At the GGA-PBEsol level, a PbCaO₃(100) slab (Pnma) (d_slab = 11.8 Å) shows an ionization potential of 6.23 eV.

At the DFT-LDA level, the (100) surface of Rb2CaBr4 (C2/m) (12.2 Å film) shows an ionization potential of 6.09 eV.

According to MS2, substitutional nickel on the lithium site in a sheet of LiH₂N (Ni doping level: 25%) has an ionization potential of 3.98 eV.

At the WC level, a PbAgAsS₃(001) slab (P2₁/c) (d_slab = 7.3 Å) shows an ionization potential of 5.02 eV.